According to GGA-PBEsol, ordered Rb3Au2Br0.5Cl0.5 (space group I4/mmm) (remark: doubtful) has a static dielectric constant κ of 9.0.